- As<sub>2</sub>Ir<sub>2</sub>Sr (I4/mmm): PBEsol (remark: without LO-TO splitting) ω<sub>max</sub>(Γ) 266 cm⁻¹
- La<sub>2</sub>O<sub>6</sub>SrTi (R-3): SevenNet-0 (machine-learned potential) (remark: without LO-TO splitting) ω<sub>max</sub>(Γ) 627 cm⁻¹
- Ca<sub>4</sub>Co (Pm-3m): HISS (remark: without LO-TO splitting) ω<sub>max</sub>(Γ) 188 cm⁻¹
- RuCo2NiSi8 (P4/mmm): PBEsol (remark: without LO-TO splitting) ω<sub>max</sub>(Γ) 445 cm⁻¹
- CdMgSe<sub>2</sub> (P4/mmm), using the CdMgS<sub>2</sub> cell parameters: r2SCAN (remark: without LO-TO splitting) ω<sub>max</sub>(Γ) 251 cm⁻¹
- Hg<sub>2</sub>SnTe<sub>4</sub>Zn (Pmm2): MACE-MPA-0 (machine-learned potential) (remark: without LO-TO splitting) ω<sub>max</sub>(Γ) 160 cm⁻¹
- CdHg<sub>2</sub>Mg<sub>3</sub>Se<sub>6</sub> (C2/m), using the Mg<sub>3</sub>CdHg<sub>2</sub>S<sub>6</sub> cell parameters: HSE06 (remark: without LO-TO splitting) ω<sub>max</sub>(Γ) 353 cm⁻¹
- Ge<sub>2</sub>SSe<sub>3</sub> (Cm), (001) biaxial strain, ε = -1.2%: r2SCAN+D3(BJ) (remark: without LO-TO splitting) ω<sub>max</sub>(Γ) 415 cm⁻¹
- In2Al2PAs3 (P-4m2), +2% biaxial strain in the (110) plane: HSE06 (remark: without LO-TO splitting) ω<sub>max</sub>(Γ) 374 cm⁻¹
- Ga<sub>5</sub>IrLa (P4/mmm): PBEsol (remark: without LO-TO splitting) ω<sub>max</sub>(Γ) 225 cm⁻¹
- Rh<sub>3</sub>Sn (Pm-3m): PBEsol (remark: without LO-TO splitting) ω<sub>max</sub>(Γ) 221 cm⁻¹
- As<sub>2</sub>Ga<sub>3</sub>InP<sub>2</sub> (P3m1), under 2 GPa pressure: PET-OMAD-S (machine-learned potential) (remark: without LO-TO splitting) ω<sub>max</sub>(Γ) 368 cm⁻¹